{"compound": "Zr8Cu3Zn", "space_group": "P4/mmm", "method": "r²SCAN", "dip position in the reflection spectrum [nm]": 610, "reflectance at the dip minimum [%]": 55}
{"compound": "Ba2NiSi3", "space_group": "Fmmm", "method": "r²SCAN", "dip position in the reflection spectrum [nm]": 580, "reflectance at the dip minimum [%]": 31}
{"compound": "Cu2AuZn", "space_group": "P4/mmm", "method": "r²SCAN", "dip position in the reflection spectrum [nm]": 460, "reflectance at the dip minimum [%]": 50}
{"compound": "V5Mo2Ir", "space_group": "I4/mmm", "method": "r²SCAN", "dip position in the reflection spectrum [nm]": 480, "reflectance at the dip minimum [%]": 55}
{"compound": "MgTiPd", "space_group": "P4/nmm", "method": "r²SCAN", "dip position in the reflection spectrum [nm]": 620, "reflectance at the dip minimum [%]": 60}
{"compound": "ZrTi3Pd12", "space_group": "P4/mmm", "method": "r²SCAN", "dip position in the reflection spectrum [nm]": 460, "reflectance at the dip minimum [%]": 57}
{"compound": "HfNbGaC", "space_group": "P-3m1", "method": "r²SCAN", "dip position in the reflection spectrum [nm]": 520, "reflectance at the dip minimum [%]": 48}
{"compound": "ScPtP", "space_group": "P-62m", "method": "r²SCAN", "dip position in the reflection spectrum [nm]": 560, "reflectance at the dip minimum [%]": 46}